{"compound": "SbTe4V (1 0 0) surface", "space_group": "Pmn21, No. 31", "system": "5.4 Å thick film", "method": "PET-OMAD-S (machine-learned potential)", "surface energy [J/m2]": 0.27}
{"compound": "rock-salt InP (1 1 0) surface", "system": "5.9 Å thick film", "method": "PET-OMAD-S (machine-learned potential)", "surface energy [J/m2]": 0.83, "experiment": "InP (F-43m): surface energy 0.86 J/m² ((110) face, fracture surface energy)"}
{"compound": "WGeSi", "space_group": "Ibam", "system": "(100) surface, 8.0 Å film", "method": "DFT-LDA", "remark": "doubtful: it includes the strain energy of another functional's geometry", "surface energy [J/m2]": 2.26}
{"compound": "CCdSeZr (11-20) surface", "space_group": "P3m1, No. 156", "system": "4.0 Å thick film", "method": "DFT-LDA", "remark": "doubtful: it includes the strain energy of another functional's geometry", "surface energy [J/m2]": 0.79}
{"compound": "As3Ga5P2 (1 0 0) surface", "space_group": "Imm2, No. 44", "system": "7.9 Å thick film", "method": "DFT-LDA", "remark": "doubtful: it includes the strain energy of another functional's geometry", "surface energy [J/m2]": 0.86}
{"compound": "rhombohedral Sb", "space_group": "R-3m", "system": "(0001) surface, 7.4 Å film", "method": "DFT-LDA", "surface energy [J/m2]": 0.35}
{"compound": "L11 CuNi (11-20) surface", "system": "4.9 Å thick film", "method": "DFT (PBE)", "remark": "doubtful: it includes the strain energy of another functional's geometry", "surface energy [J/m2]": 2.03}
{"compound": "pyrite-type PdSb2 (0 0 1) surface", "system": "9.7 Å thick film", "method": "DFT (PBEsol)", "surface energy [J/m2]": 0.68}
{"compound": "Ru3Rh4", "space_group": "C2/m", "system": "(100) surface, 13.4 Å film", "method": "PET-OMAD-S (machine-learned potential)", "surface energy [J/m2]": 2.81}
{"compound": "MnNiP (0 1 0) surface", "space_group": "Pnma, No. 62", "system": "3.4 Å thick film", "method": "DFT-LDA", "surface energy [J/m2]": 2.37}
{"compound": "MgZn3O4", "space_group": "Amm2", "system": "(010) surface, 7.9 Å film", "method": "rigid-ion Morse (force field)", "surface energy [J/m2]": 2.92}
{"compound": "CoFe2 (1 0 0) surface", "space_group": "Fmmm, No. 69", "system": "7.0 Å thick film", "method": "SevenNet-0 (machine-learned potential)", "surface energy [J/m2]": 2.07}
{"compound": "As2GaIn3P2 (0 1 0) surface", "space_group": "Cm, No. 8", "system": "8.3 Å thick film", "method": "PET-OMat-S (machine-learned potential)", "surface energy [J/m2]": 0.51}
{"compound": "Al6Co (1 0 0) surface", "space_group": "I4/mmm, No. 139", "system": "4.2 Å thick film", "method": "DFT (PBEsol)", "surface energy [J/m2]": 1.58}
{"compound": "alpha2-GaTi3 (0001) surface", "system": "20.7 Å thick film", "method": "r2SCAN meta-GGA", "surface energy [J/m2]": 2.12}
{"compound": "NiSn (1 1 0) surface", "space_group": "Pnma, No. 62", "system": "9.6 Å thick film", "method": "DFT (PBEsol)", "surface energy [J/m2]": 1.46}